Computed values

germanium, Fe on a lattice site, at the measured lattice, charge -2, spin 2, about D2d symmetry, nucleus: Ge with 4 Ge at 2.44 to 2.45 Å, 7.99 Å from the atom with the most spin, mean of 4 alike by HSE06 (remark: the isotropic part lacks core polarization) => smallest-magnitude principal value of the ⁷³Ge hyperfine tensor -0.70 MHz, intermediate-magnitude principal value of the ⁷³Ge hyperfine tensor -0.71 MHz, ⁷³Ge A-tensor eigenvalue of largest magnitude -0.80 MHz
In-Ga-Zn oxide (amorphous, 3:1:1 metal atomic ratio), O atom (bonded to 3 In and 1 Zn; 3.46 Å from the defect) at interstitial H (charge -1; as H on metal; nearest metals Zn at 1.6 Å, In at 2.0 Å, In at 2.7 Å, Ga at 3.1 Å and In at 3.4 Å) by HSE06 on r2SCAN geometries (remark: such values missed their lab check; a learned potential made the glass; usually not the lowest form at this charge; the sign means little, as η is near 1) => ¹⁷O QCC (C_Q) 2.40 MHz
cubic tantalum (Im-3m, No. 229), He interstitial at a ⟨100⟩ edge dislocation, Burgers vector ⟨100⟩, line along ⟨011⟩, glide plane (011), one defect per 9.3 Å of line by PBEsol => He nearest-neighbour distance in bulk 1.99 Å, Löwdin partial charge of He in bulk material 0.26 e
nitrogen-containing SiO<sub>2</sub> on the ±(0001) surfaces of 4H-SiC, O atom (bonded to 2 Si at 1.59 to 1.61 Å with an angle of 137°; 3.7 Å from the defect's centre; 3.1 Å into the amorphous SiO2 from the interface at the Si face (0001) of 4H-SiC) at a Si dangling bond (backed by three C) with added F (charge 0; at the interface at the Si face (0001) of 4H-SiC) in a stack by PBEsol ΔSCF on HSE06 geometries (remark: atoms' shifts narrowly missed their lab check; one small model of the interface) => O 1s BE shift vs. the same atom without the defect -0.05 eV, O 1s core-level shift in the initial-state approximation, with respect to the same atom in the absence of the defect -0.07 eV, final-state term of ΔE<sub>B</sub>(O 1s) relative to the same atom in the defect-free model 0.02 eV
an isolated pair of neutral Re and Ir atoms, lowest electronic state found, head-on collision, by centre-of-mass energy by scalar-relativistic ωB97M-V (remark: not checked against measurements; lacks spin-orbit coupling, which matters here) => distance of closest approach at 1 eV 1.814 Å, distance of closest approach at 3 eV 1.741 Å, distance of closest approach at 10 eV 1.608 Å, distance of closest approach at 30 eV 1.436 Å, distance of closest approach at 100 eV 1.213 Å
amorphous indium tungsten zinc oxide (In:W:Zn = 3:1:2 in atomic ratio) with interstitial hydrogen by DD-PBE0 (remark: a learned potential made the glass; not checked against measurements; in r2SCAN it would probably ionise first at some sites) => standard deviation of the minimum single-jump activation energy across sites (H hopping among metals, charge -1) 0.34 eV
hydroxylated β-Ga<sub>2</sub>O<sub>3</sub>(010) surface with 5.8 terminal and 5.8 bridging OH groups per nm², O atom (in C9H21O3Ti; bonded to C and Ti; accepting an H bond from O; one of 3 alike) of the adsorbed product of the step O-H* + Ti(OiPr)4 → O-Ti(OiPr)3* + iPrOH, coverage 0.73 per nm² by r2SCAN+rVV10 (remark: the product may have lower forms) => d_O-C 1.45 Å, d_O-Ti 1.95 Å, H···A distance as acceptor A in O–H···A 2.07 Å, vertical position with respect to the top non-H surface atom prior to adsorption -0.1 Å
In-Ga-Zn oxide (amorphous, 3:2:1 metal atomic ratio), In atom (bonded to 5 O; 2.59 Å from the defect) at an O vacancy (charge +2; the missing O was bonded to 4 In; nearest metals In at 2.3 Å, In at 2.4 Å, In at 2.6 Å, In at 2.7 Å and Ga at 3.3 Å) by HSE06 on r2SCAN geometries (remark: such values missed their lab check, which had only other elements; a learned potential made the glass; the structure isn't a minimum in HSE06) => ¹¹⁵In quadrupolar coupling constant C_Q 189 MHz